First-principles data

LDA gives a neutral La vacancy in La2Cu2GeSn in P-6m2 (24-atom cell) (remark: doubtful) a density of states within about 0.4 eV of the Fermi level of 0.604 states/eV per atom.

r²SCAN predicts that the (101) surface of Cr2B in I4/mcm (11.4 Å film) has a density of states within about 0.2 eV of the Fermi level of 0.832 states/eV per atom.

vdW-DF-C09 predicts that the (100) facet of LiCaBi in No. 62 (11.5 Å slab) has an electron affinity of 2.4 eV.

HSE06+D3 gives PdSnSe₄ in No. 12 a lattice constant a of 11.64 Å, a lattice constant b of 3.765 Å, a lattice constant c of 6.440 Å, a density of 6.475 g/cm³, a mean distance to the nearest neighbour of 2.537 Å and a β of the conventional cell of 100.5 °.

GGA-PBEsol predicts that the (010) surface of Li3Tl2Br5 in C2/m (8.3 Å film) has a surface energy of 0.2 J/m².

TM predicts that Sr₄AlGaTe₈ in No. 6 (remark: doubtful: it includes the strain energy of another functional's geometry) has an energy of mixing from Sr2GaTe4 and Sr2AlTe4 in the P21/m structure of 0.085 meV/atom.

GGA-PBEsol gives the (112̄0) facet of K₄BeP₂ in No. 166 (13.8 Å slab) a surface energy of 0.3 J/m².

r2SCAN+SOC gives CsTlTcFCl5 in Imm2 a calculated band gap of 0.0 eV.

PET-OMat-S (machine-learned potential) predicts that V₂Se₃ in No. 11 (remark: without LO-TO splitting) has a top optical phonon of 338 cm⁻¹.

GGA-PBEsol predicts that a neutral Sn interstitial in ZnSn2 in Fm-3m (24-atom cell, Sn-rich) (remark: doubtful) has a defect formation energy of 1.4 eV.

GGA-PBEsol predicts that Ba₂PdO₂F₂ in No. 139 has a density of states within about 0.4 eV of the Fermi level of 0.461 states/eV per atom.

HSE predicts that the (112̄0) facet of Ni₂CuAl₄ in No. 160 (5.5 Å slab) (remark: doubtful: it includes the strain energy of another functional's geometry) has a surface energy of 1.4 J/m².

revM06 predicts that FrYO₂ in No. 194 has a calculated widest gap near the Fermi level of 5.915 eV and a calculated gap between filled and empty levels of 5.915 eV.

MACE-MPA-0 (machine-learned potential) gives Ti₄CoAg in No. 123 a shear modulus (Hill average) of 52.65 GPa, a Young's modulus (Hill average) of 140.6 GPa, an elastic constant C11 of 230.3 GPa, an elastic constant C12 of 88.17 GPa, an elastic constant C13 of 113.7 GPa and an elastic constant C33 of 190.1 GPa.

SG4 predicts that the (0001) surface of Ba3SrPt3 in R-3 (12.0 Å film) (remark: doubtful: it includes the strain energy of another functional's geometry) has a surface energy of 0.4 J/m².

GGA-PBEsol predicts that a neutral B vacancy (V_B) in MgRh₃B in No. 221 (35-site supercell) has a density of states within about 0.4 eV of the Fermi level of 0.863 states/eV per atom.